r2SCAN+rVV10 gives a free-standing Hf0.5Zr0.5O2 slab (parent phase: monoclinic P21/c, orientation: (110), cation layers: 8) (Hf and Zr on alternating planes, each surface covered with 3 NH3 per 38 Å² cell) (remark: not checked against measurements; some molecules are loosely bound and turn easily; sensitive to the arrangement of H; the k-mesh can miss a band edge) an electron affinity (from the bulk band edge, face with the higher vacuum level) of 1.22 eV and an electron affinity (from the bulk band edge, face with the lower vacuum level) of 1.17 eV.